Calculated properties

When Bi$_{2}$Mn$_{2}$Ba (space group #139) is calculated with r2SCAN+rVV10, the hole effective mass m$_{h}$* in the (001) plane is 2.0 m0 and the hole effective mass along [001] is 0.24 m0.

When La$_{3}$SbS$_{2}$ (space group #71) is calculated with r2SCAN+rVV10, the second-order elastic constant C$_{11}$ is 127 GPa, the second-order elastic constant C$_{12}$ is 20.9 GPa, the second-order elastic constant C$_{13}$ is 75.9 GPa, the second-order elastic constant C$_{22}$ is 173 GPa, the second-order elastic constant C$_{23}$ is 20.2 GPa and the second-order elastic constant C$_{33}$ is 126 GPa.

We ran r2SCAN+rVV10 on CuLaBaS$_{3}$ (space group #63) and found that its second-order elastic constant C$_{11}$ is 113 GPa, its second-order elastic constant C$_{12}$ is 38.9 GPa, its second-order elastic constant C$_{13}$ is 25.7 GPa, its second-order elastic constant C$_{22}$ is 70.6 GPa, its second-order elastic constant C$_{23}$ is 34.7 GPa and its second-order elastic constant C$_{33}$ is 106 GPa.

We ran r2SCAN meta-GGA on KSi$_{2}$P$_{3}$ (space group #15) and found that its effective hole mass parallel to a is 1.4 m0, its b-axis hole effective mass is 1.4 m0 and its effective mass of holes along c* is 5.2 m0.

When Cs2NaInP2 (space group Ibam) is calculated with r2SCAN+rVV10, the avg. Bader vol. (Cs) is 38.8 Å^3, the avg. Bader vol. (Na) is 9.8 Å^3, the avg. Bader vol. (In) is 20.4 Å^3 and the avg. Bader vol. (P) is 38.0 Å^3.

When Na$_{2}$Si$_{3}$P$_{3}$ (space group #12) is calculated with r2SCAN meta-GGA, the number of electrons in occupied 3p states per Si atom is 2.6, the number of electrons in occupied 3p states per P atom is 3.9 and the occupied P 3p band center relative to the valence band maximum is -3.13 eV.

When Al$_{3}$Ir (space group #136) is calculated with r2SCAN meta-GGA, the interband part of Im ε(ω) at a photon energy of 0.5 eV is 1.9, the interband part of Im ε(ω) at a photon energy of 0.75 eV is 9.1, the interband part of Im ε(ω) at a photon energy of 1 eV is 14, the interband part of Im ε(ω) at a photon energy of 1.25 eV is 19, the interband part of Im ε(ω) at a photon energy of 1.5 eV is 26 and the interband part of Im ε(ω) at a photon energy of 2 eV is 23.

When RuNiBi$_{2}$O$_{8}$ (space group #65) is calculated with r2SCAN+U, the Bader partial charge averaged over Bi sites is 2.52 e, the Bader partial charge averaged over Ni sites is 1.41 e, the Bader partial charge averaged over Ru sites is 2.03 e and the Bader partial charge averaged over O sites is -1.06 e.